Simulation summary

crystal	symmetry	theory	remark	ratio of bulk to shear moduli (K/G)	longitudinal wave velocity [km/s]	shear wave velocity [km/s]	mean sound velocity v_m [km/s]	θ_Debye [K]	minimum lattice thermal conductivity [W/m·K]
Y₉Mg₅Rh₄	P4/mmm	r2SCAN	metallic, and in good metals electrons carry most of the heat	2.18	4.37	2.33	2.60	266	0.59